Calculated properties

| compound | space group | expt. | theory | ΔH<sub>f</sub> [eV per atom] |
|---|---|---|---|---|
| HgTe | Pnnm | HgTe (F-43m): formation enthalpy -0.165 eV/atom (298 K) | r²SCAN+rVV10 | -0.15 |